α-NaAlO2 (R-3m), ε_biax = +1.2% in the (0001) plane
functional: PBE+D3
electron band mass: 0.38 m0

VReS4, atomically thin sheet, ε_biax = +1% in plane
functional: GGA-PBEsol
electron band mass: 0.51 m0

Al4PAs2Sb (Pmm2), ε_biax = +1% in the (001) plane
functional: r2SCAN meta-GGA
electron band mass: 0.30 m0

rock-salt AgBr (Fm-3m), ε_biax = -1% in the (111) plane
functional: WC
electron band mass: 0.18 m0
observed: unstrained AgBr (Fm-3m): electron mass 0.289 m_e (polaron mass, low temperature, cyclotron resonance)

ScInO3 (P63/mmc)
functional: mBJ
electron band mass: 0.46 m0

monoclinic wolframite ScNbO4, ε_biax = +1% in the (001) plane
functional: r2SCAN meta-GGA
electron band mass: 1.71 m0

InGa2Al3N6 (Cm)
functional: r2SCAN meta-GGA
electron band mass: 0.23 m0

rutile (TiO2), (001) plane strained biaxially by -3%, remaining dimensions unchanged
functional: GFN1-xTB (tight binding)
electron band mass: 1.01 m0
observed: unstrained TiO2 (anatase, I41/amd): electron mass 1 m_e (approximate)